DFT results

At the r²SCAN+SOC level, holes in AgC6F5 in No. 63 shows a S (300 K, doping 1e+18 cm⁻³) of 549 uV/K, a S (300 K, doping 1e+19 cm⁻³) of 352 uV/K, a S (300 K, doping 1e+20 cm⁻³) of 169 uV/K and a S (300 K, doping 1e+21 cm⁻³) of 37 uV/K.
At the DFT (r2SCAN) level, Cs2TiGe3O9 in No. 176 (at 300 K) shows a cutoff frequency for 50% of the phonon heat transport in 100 nm grains of 55 1/cm and a cutoff frequency for 90% of the phonon heat transport in 100 nm grains of 286 1/cm.
According to r²SCAN+U, Ba4Mn3HfO12 in No. 166 has a square root of the per-axis mean-square displacement (MSD) of Ba at 0 K of 0.036 angstrom, a square root of the per-axis mean-square displacement (MSD) of Mn at 0 K of 0.034 angstrom, a square root of the per-axis mean-square displacement (MSD) of Hf at 0 K of 0.027 angstrom and a square root of the per-axis mean-square displacement (MSD) of O at 0 K of 0.056 angstrom.
According to r²SCAN+rVV10, Mg2HgSe3 in No. 9 (at 300 K) has a median mean free path (MFP) of heat-conducting phonons of 21 nm, a thermal-conductivity-weighted median phonon group velocity of 1.5 km s⁻¹ and a median phonon scattering time for heat-carrying modes of 15 ps.
According to DFT (r2SCAN), Ba3SrO4 in No. 65 has a square root of the per-axis mean-square displacement (MSD) of Ba at 0 K of 0.038 angstrom, a square root of the per-axis mean-square displacement (MSD) of Sr at 0 K of 0.043 angstrom and a square root of the per-axis mean-square displacement (MSD) of O at 0 K of 0.071 angstrom.
At the r²SCAN+rVV10 level, CrSe2 in No. 160 (at 300 K) shows a cubic-to-harmonic force ratio in percent at classical thermal displacements of 17, a percentage of the inverse lifetime of heat-carrying phonons due to four-phonon collisions of 3 and a percentage of κ_lat carried by phonon coherences of 0.00.
At the r²SCAN+SOC level, holes in AlNbO4 in No. 60 shows a S (600 K, doping 1e+18 cm⁻³) of 741 uV/K, a S (600 K, doping 1e+19 cm⁻³) of 543 uV/K, a S (600 K, doping 1e+20 cm⁻³) of 348 uV/K and a S (600 K, doping 1e+21 cm⁻³) of 172 uV/K.
At the DFT (r2SCAN) level, MnFe7 in No. 139 shows an ω_max of 295 1/cm, a phonon band center of 201 1/cm, a TD derived from the average phonon frequency of 386 K, a largest phonon DOS gap of 0 1/cm, a vibrational zero-point energy of 37.4 meV/atom and a specific heat capacity at constant volume cV (T = 298 K) of 0.412 J g⁻¹ K⁻¹.
According to r²SCAN+U, wolframite NiWO4 has a net magnetization of 0.0 μ_B/atom.
According to HSE06+SOC, holes in BaPtF in No. 166 has a S (600 K, doping 1e+18 cm⁻³) of 732 uV/K, a S (600 K, doping 1e+19 cm⁻³) of 558 uV/K, a S (600 K, doping 1e+20 cm⁻³) of 360 uV/K and a S (600 K, doping 1e+21 cm⁻³) of 161 uV/K.
According to DFT (r2SCAN), BaHfGe2O7 in No. 5 (at 600 K) has a lattice heat conductivity of 2.2 W m⁻¹ K⁻¹, an isotopically pure lattice thermal conductivity of 2.2 W m⁻¹ K⁻¹, a lattice thermal conductivity at a grain size of 100 nm of 1.9 W m⁻¹ K⁻¹, a phonon thermal diffusivity of 0.83 mm²/s, a constant-volume heat capacity of 2.64 MJ/(m³ K) and a heat-capacity-weighted anharmonic linewidth-to-frequency ratio in percent of 4.2.
According to DFT (r2SCAN), PdPtS2 in Pmmm has an E_f of -0.5 eV per atom.
At the r²SCAN+U level, MgMn2O4 in I41/amd shows an average self-force constant of Mg of 187 N/m, an average self-force constant of Mn of 333 N/m and an average self-force constant of O of 213 N/m.
At the DFT (r2SCAN) level, Ca3Cr3N5 in No. 2 shows a F_vib including zero-point energy at 50 K of 61 meV/atom, a F_vib including zero-point energy at 100 K of 59 meV/atom, a F_vib including zero-point energy at 200 K of 50 meV/atom, a F_vib including zero-point energy at 298 K of 33 meV/atom, a F_vib including zero-point energy at 600 K of -57 meV/atom and a F_vib including zero-point energy at 1000 K of -233 meV/atom.
According to HSE06+SOC, holes in BiScO3 in No. 62 has a S (300 K, doping 1e+18 cm⁻³) of 696 uV/K, a S (300 K, doping 1e+19 cm⁻³) of 498 uV/K, a S (300 K, doping 1e+20 cm⁻³) of 302 uV/K and a S (300 K, doping 1e+21 cm⁻³) of 122 uV/K.
According to DFT (r2SCAN), laurionite-type Pb(OH)I has a maximum polar-mode LO frequency ωLO of 3724 1/cm.
According to DFT (r2SCAN), PbTi3O7 in No. 11 has a root mean square displacement (RMSD) of oxygen atoms along a single axis at 0 K of 5.7 pm, a root mean square displacement (RMSD) of oxygen atoms along a single axis at 300 K of 8.1 pm, a root mean square displacement (RMSD) of titanium atoms along a single axis at 0 K of 3.9 pm, a root mean square displacement (RMSD) of titanium atoms along a single axis at 300 K of 6.7 pm, a root mean square displacement (RMSD) of lead atoms along a single axis at 0 K of 3.5 pm and a root mean square displacement (RMSD) of lead atoms along a single axis at 300 K of 9.4 pm.
At the DFT (r2SCAN) level, Sc3As2Se in No. 71 shows an E_f of -1.7 eV per atom.
At the DFT (r2SCAN) level, HfTaN in No. 129 shows an electron–phonon mass-enhancement parameter λ of 0.67, a relative contribution of the three lowest phonon branches to λ of 36 %, a critical temperature for superconductivity of 4.4 K, an anisotropic Tc of 5.9 K, a McMillan Tc of 5.1 K and a critical temperature Tc estimated with the Allen–Dynes equation of 5.2 K.
At the DFT (r2SCAN) level, O3-KCrS2 (at 300 K) shows a κ_lat (a axis) of 12 W m⁻¹ K⁻¹, a κL,b of 12 W m⁻¹ K⁻¹ and a c-axis lattice thermal conductivity of 5.4 W m⁻¹ K⁻¹.
At the r²SCAN+rVV10 and r²SCAN level, Zn(NH3)CO3 in No. 33 (remark: signs depend on the cell's orientation) shows a piezoelectric matrix element d15 (strain-charge form) of -14.4 pC/N, a piezoelectric matrix element d24 (strain-charge form) of 3.5 pC/N, a piezoelectric matrix element d31 (strain-charge form) of -6.8 pC/N, a piezoelectric matrix element d32 (strain-charge form) of 7.8 pC/N and a piezoelectric matrix element d33 (strain-charge form) of -11.3 pC/N.
At the r²SCAN+SOC level, electrons in Y2CF2 in No. 164 shows a S (900 K, doping 1e+18 cm⁻³) of -685 uV/K, a S (900 K, doping 1e+19 cm⁻³) of -490 uV/K, a S (900 K, doping 1e+20 cm⁻³) of -295 uV/K and a S (900 K, doping 1e+21 cm⁻³) of -125 uV/K.
According to r²SCAN+U and HSE06, LiTiP2O7 in No. 4 has a k²_max (thickness-shear mode) of 1.1 %, a largest effective transverse piezoelectric coefficient of a clamped film of 0.34 C m⁻² and a (e31,f²/ε)_max of 2.0 GPa.
According to r²SCAN+U, O3-NaCrO2 in No. 166 (at 300 K) has a κ_lat (a axis) of 32 W m⁻¹ K⁻¹, a κL,b of 32 W m⁻¹ K⁻¹ and a c-axis lattice thermal conductivity of 11 W m⁻¹ K⁻¹.
At the r²SCAN+SOC level, electrons in CsHgBr3 in P3121 shows a S (900 K, doping 1e+18 cm⁻³) of -553 uV/K, a S (900 K, doping 1e+19 cm⁻³) of -356 uV/K and a S (900 K, doping 1e+20 cm⁻³) of -173 uV/K.
At the DFT (r2SCAN) level, CaLaGa3O7 in No. 35 (remark: signs depend on the cell's orientation) shows a second-harmonic generation coefficient d31 of 0.25 pm/V, a second-harmonic generation coefficient d33 of 0.19 pm/V and a second-harmonic generation coefficient d32 of -0.13 pm/V.
At the r²SCAN+U level, KCoO2 in No. 129 (at 600 K) shows a wavenumber below which vibrational modes carry 50% of the heat current of 74 1/cm and a wavenumber below which vibrational modes carry 90% of the heat current of 371 1/cm.
At the DFT (r2SCAN) level, C15 TiCo2 in No. 227 (at 600 K) shows a cubic-to-harmonic force ratio in percent at classical thermal displacements of 18, a percentage of the inverse lifetime of heat-carrying phonons due to four-phonon collisions of 14 and a percentage of κ_lat carried by phonon coherences of 7.
According to r²SCAN+rVV10 and r²SCAN, MgZnSn2As4 in No. 82 has a k²_max (thickness-shear mode) of 0.0 %, a largest effective transverse piezoelectric coefficient of a clamped film of 0.04 C m⁻² and a (e31,f²/ε)_max of 0 GPa.
At the r²SCAN+rVV10 level, Sr2ZnAs2 in Cmc21 (at 300 K) shows a cutoff frequency for 50% of the phonon heat transport in 100 nm grains of 51 1/cm and a cutoff frequency for 90% of the phonon heat transport in 100 nm grains of 142 1/cm.
At the r²SCAN and r²SCAN+rVV10 level, CuInSnSe4 in I-4 shows a maximum polar-mode LO frequency ωLO of 238 1/cm.
According to HSE06+SOC, W2MoS6 in P3m1 has an intrinsic S at 900 K of -120 uV/K.